First-principles data

With PBEsol, we obtain for TaVC2 (tantalum vanadium carbide) in P4/mmm, tetragonal a volume per atom of 10.0 Å^3/atom.